Simulation summary

Cs4VTe4 (P4_2/nmc) | r²SCAN+rVV10 | abs(m_spin) on V (SOC): 1.22 Bohr magnetons | total spin magnetic moment with spin-orbit coupling: 1.02 μB per formula unit
Y2Ru3Cu (R-3m) | r2SCAN | ΔHf: -0.29 eV atom⁻¹
BaAg3Si2 (C2/m) | r2SCAN | average net Bader charge per Ba atom: 1.25 e | average net Bader charge per Ag atom: -0.22 e | average net Bader charge per Si atom: -0.29 e
AuSn3 (I4/mmm) | r2SCAN | total DOS at the Fermi energy calculated with SOC: 0.35 per eV per atom
La5AlSi2O13 (Pm) | r2SCAN | me* (DOS): 6.6 m₀ | conduction-band effective DOS at 300 K: 4.3e+20 cm⁻³ | energy distance from the lowest conduction band to the next: 0.01 eV | valence-band hole effective mass: 2.4 m₀ | density-of-states mass md* for holes: 3.7 m₀ | valence-band effective DOS at 300 K: 1.8e+20 cm⁻³
Ba3Ti4O9 (C2) | r²SCAN+U | volume scaling exponent of the magnetic moment: 0.37 | modulus of hydrostatic compression: 132 GPa
BaNi5Si3 (Cmcm) | HSE06 | calculated electronic band gap: 0.00 eV
Ac2Au3Al4Ge (P-4m2) | r2SCAN | unscreened free-carrier plasma energy ħω_p: 4.35 eV | smallest principal Drude plasma energy ħω_p: 3.08 eV | position of the lowest plasmon resonance: 13.02 eV | solar absorptance at zero transmittance: 40 % | luminous transmittance of a 10 nm thick film: 26 % | spectral width of the indefinite-permittivity range: 0.00 eV
MgCr2Ir3 (P4/mmm) | r²SCAN with spin–orbit coupling | μ_orb of Cr (spins ∥ c): 0.036 Bohr magnetons | Cr orbital moment for magnetization along [110]: 0.057 Bohr magnetons
Ti3IrS8 (R-3m) | r²SCAN+rVV10 | Vzz(Ti): -2.84 ×10²¹ V/m² | Ti quadrupolar asymmetry parameter ηQ: 0.81 | magnitude of CQ(Ti): 16.9 MHz | highest ν_NQR(Ti): 3.38 MHz
CsMgAuSe2 (Cmme) | r²SCAN+rVV10 | closest Au–Se contact distance: 2.44 Å | closest Mg–Se contact distance: 2.60 Å | closest Cs–Se contact distance: 3.64 Å
RbNaHfCl6 (P-31c) | r²SCAN+rVV10 | energy spacing of the two uppermost valence bands: 0.00 eV
AlSb2Te2BrCl4 (C2/c) | r²SCAN+rVV10 | Vzz(Al): -0.88 ×10²¹ V/m² | Al quadrupolar asymmetry parameter ηQ: 0.49 | magnitude of CQ(Al): 3.11 MHz | highest ν_NQR(Al): 0.894 MHz
Ba3Au3Ga2 (Cmcm) | r2SCAN | resistivity × MFP, worst axis: 42.5 ×10⁻¹⁶ Ω m²
KGaP2O7 (P2_1/c) | r2SCAN | Vzz(K): -1.43 ×10²¹ V/m² | K quadrupolar asymmetry parameter ηQ: 0.14 | magnitude of CQ(K): 2.08 MHz | highest ν_NQR(K): 1.04 MHz | Vzz(Ga): -1.04 ×10²¹ V/m² | Ga quadrupolar asymmetry parameter ηQ: 0.38
Ca2MgCr2O8·2H2O (P-1) | r²SCAN+U | average Bader volume per Ca atom: 12.0 Å³ | average Bader volume per Mg atom: 4.7 Å³ | average Bader volume per Cr atom: 7.6 Å³ | average Bader volume per O atom: 14.8 Å³ | average Bader volume per H atom: 1.3 Å³